Computed values

Calculations on the splitting of surface-bound SiOC(CH3)(CHC(CH3)(O)) into surface-bound acac and one Si adatom on the (111) face of Rh (acac: acetylacetonate) with rev-vdW-DF2 yield a O-Si distance in the transition state (breaking bond) of 2.32 Å, a magnitude of the transition state's imaginary frequency (rigid slab) of 154 cm-1, a net Bader charge on the adsorbate in the transition state of 0.14 e and a zero-point correction to the forward barrier of -0.03 eV. Calculations on the cleavage of adsorbed SiClOCH(CH2N(CH3)2)(CH3) into surface-bound 1-dimethylamino-2-propoxide and SiCl fragments on Ni/Si-terminated NiSi(111) (dmap: 1-dimethylamino-2-propoxide) with rev-vdW-DF2 (remark: the saddle has no imaginary mode on a rigid slab; the barrier may be too low, as DFT didn't follow the whole path) yield a O-Si distance in the transition state (breaking bond) of 2.11 Å, a net Bader charge on the adsorbate in the transition state of -0.71 e and a zero-point correction to the forward barrier of -0.03 eV. With rev-vdW-DF2, we obtain for the surface reaction SiO(ads) → O(ads) + Si(ads) on Ru(10-11) a O-Si distance in the transition state (breaking bond) of 2.10 Å, a magnitude of the transition state's imaginary frequency (rigid slab) of 274 cm-1, a net Bader charge on the adsorbate in the transition state of -0.31 e and a zero-point correction to the forward barrier of -0.03 eV. Calculations on the elementary step SiCl3OH* + * → SiCl3* + OH* on tetragonal MoSi2(112) with Si termination with rev-vdW-DF2 yield a O-Si distance in the transition state (breaking bond) of 1.74 Å, a magnitude of the transition state's imaginary frequency (rigid slab) of 18 cm-1, a net Bader charge on the adsorbate in the transition state of -0.47 e and a zero-point correction to the forward barrier of -0.01 eV.